{"compound": "gaseous SiCl3(OPh)", "system": "name: trichloro(phenoxy)silane", "method": "ωB97X-D3(BJ)", "max. bond angle Cl-Si-O [deg]": 111}